| Compound | Space group | Case | experiment | Method | Result |
|---|---|---|---|---|---|
| Hf3SnO8 | C222 | - | - | PBEsol | volume per atom 13.8 Å³/atom |
| Y2O3 | R-3c | - | Y2O3 (Ia-3): band gap 5.6 eV (approximate) | PBE0@PBE | calculated energy gap 6.90 eV |
| SbOCl3 | P42/mnm, no. 136 | at 1.5 GPa | - | HSEsol | calculated E_g^dir 2.930 eV |
| HfSnO4 | Cmmm | +1.2% uniaxial strain along [001] | - | PBEsol | cell length a 6.742 Å; b-axis lattice constant 6.803 Å; unit-cell parameter c 3.233 Å; density 8.091 g cm⁻³; average nearest-neighbor distance 2.072 Å; distance from tin to the closest atom in its first coordination shell 2.068 Å |
| MgZnF4 | Cmmm, no. 65 | - | - | HSE06@PBE | calculated energy gap 7.29 eV |
| VBiAl2O6 | R3, no. 146 | - | - | r2SCAN | density of states within about 0.2 eV of the Fermi energy 0.454 states/eV per atom; spin polarization near E_F 100 %; highest spin magnetic moment among all atomic sites 1.899 μ_B |
| zinc-blende CdTe | F-43m | +1.5% biaxial strain in the (001) plane | - | PBEsol+D3 | strain energy 1.670 meV per atom; direction-averaged in-plane stress σ_ip (positive for tension) 0.572 GPa |
| Fe3Al | Fm-3m | - | ordered moment 1.46 μB (D03, for Fe, 298 K, A site, neutron diffraction) | PBE | density of states within about 0.2 eV of the Fermi energy 1.035 states/eV per atom; average electron speed at the Fermi level 2.627 10⁵ m/s; spin polarization near E_F -51.88 %; highest spin magnetic moment among all atomic sites 2.437 μ_B |
| Mg2ZrSnO6 | P4/mmm, no. 123 | - | - | LDA | Voigt–Reuss–Hill shear modulus 74.29 GPa; isotropic Young's modulus in the Voigt–Reuss–Hill (VRH) scheme 195.6 GPa; elastic constant C11 274.8 GPa; elastic constant C12 177.6 GPa; elastic constant C13 85.80 GPa |
| Mg2Hg3Zn3S8 | P3m1, no. 156 | +2% biaxial strain in the (0001) plane | - | PBE | strain energy 5.153 meV per atom; direction-averaged in-plane stress σ_ip (positive for tension) 1.818 GPa |
| CoNiCuAl | I-4m2, no. 119 | - | - | SevenNet-l3i5 (machine-learned potential) | lowest zone-centre optic mode frequency (negative when imaginary) 180.8 1/cm |
| Tb2Ni3Sn9 | Cmcm, no. 63 | - | - | PBE | volume per atom 22.6 Å³/atom |